Simulation summary

Ca2ZrSnS6 in P21/c by GLLB-SC -> harmonic average of the effective mass of holes over crystal directions 0.693 m_0